First-principles data

When the recoil ejection of CuH from the surface of H-modified Cu(111) (4.6 H nm⁻² added to the bare surface) (whole CuH group kicked away from the surface along its normal, ligands shared with neighbours included, 9 Cu-Cu, 1 Cu-H and 2 H-Cu surface bonds, Cu 0.91 Å below the topmost atom, 0.66 nm² slab cell at 0 K, single trajectory, 5.276 eV recoil) is calculated with r2SCAN molecular dynamics, the sphere-integrated magnetic moment on the CuH fragment after 13.99 fs is 0.00 μB, the sphere-integrated magnetic moment on the CuH fragment after 27.17 fs is 0.00 μB, the sphere-integrated magnetic moment on the CuH fragment after 40.34 fs is 0.00 μB, the sphere-integrated magnetic moment on the CuH fragment after 57.94 fs is 0.00 μB, the sphere-integrated magnetic moment on the CuH fragment after 75.54 fs is 0.00 μB and the sphere-integrated magnetic moment on the CuH fragment after 102.15 fs is 0.00 μB.